Simulation summary

At the a mean-field microkinetic model on r2SCAN+rVV10//rev-vdW-DF2 (worse than guessing on published processes) level, thermal ALD of TaSi2 on Si-terminated TaSi2(10-12) using TaCl5 and then SiH3CH3 (doses: 10 Pa for 2 s then 100 Pa for 10 s, with 5 s purges) (remark: this model missed its lab check; some by-products' volatility is assumed; saturation is unsure, as dense layers rebuild the surface; no growth of TaSi2, with solid C favoured; that may be false, as this functional puts deposition too far uphill; not yet steady) shows a net Si growth per cycle at 300 °C of 0.00 atoms/nm² and a net Ta growth per cycle at 300 °C of 0.00 atoms/nm².